Simulation summary

compound	space group	case	functional	remark	result
Ba₂AlNbO₆	#225	temperature: 300	r²SCAN	-	LTC in the direction of easiest heat flow at room temperature from the phonon Boltzmann equation at the r2SCAN level 9.03 W/m-K; lattice contribution to the thermal conductivity at room temperature (directional average, single isotope per element, r2SCAN + BTE) 9.07 W/m-K; 4-phonon to total scattering rate ratio for heat-carrying modes (phonon BTE, r2SCAN, 300 K) 4.4 %; r2SCAN BTE mean free path Λ50 at 50% thermal conductivity accumulation at room temperature 48.7 nm; κ_lat along the a axis at room temperature from the phonon Boltzmann equation in r2SCAN 9.03 W/m-K; b-axis κl at room temperature obtained by solving the BTE with the r²SCAN functional 9.03 W/m-K
TbGaAl	#187	-	r²SCAN	-	intrinsic resistivity at 300 K 25.3 μΩ cm
BaTi₆O₁₃	#12	-	r2SCANh	-	net magnetization 0.00 Bohr magnetons per atom
MgVN₂(111) slab	#13	-	r²SCAN	-	ionization potential (IP) 3.26 eV
BaBeSi	P63/mmc	(11-24) surface	r²SCAN	-	surface energy γ 0.73 J/m^2
Nd₄Zn₁₂PbSnGe₄(102) slab	#25	-	r²SCAN	-	surface energy γ 0.87 J/m^2
CeTiN2	C2/m	-	r²SCAN	the magnetic order is undecided	net magnetization 0.03 Bohr magnetons per atom
TiNbRu₂	#225	-	isotropic Eliashberg theory in PBEsol	-	isotropic Eliashberg Tc 18.4 K
CaNb₂O₆	#12	-	HSE	-	calculated minimum direct energy gap 5.27 eV; calculated band gap including spin-orbit coupling 5.27 eV
ordered W₀.₅Mo₀.₅Se₂	#187	-	DD-RSH-CAM with spin-orbit coupling	-	calculated lowest direct band-to-band transition energy minus band gap in DD-RSH-CAM 0.18 eV
ordered LaTa₀.₅Nb₀.₅O₄	#8	-	r²SCAN	-	formation energy from the elements -3.45 eV per atom
ZrNb₂C₃	#164	-	anisotropic Eliashberg theory in PBEsol	-	superconducting critical temperature Tc (anisotropic Migdal–Eliashberg) 6.4 K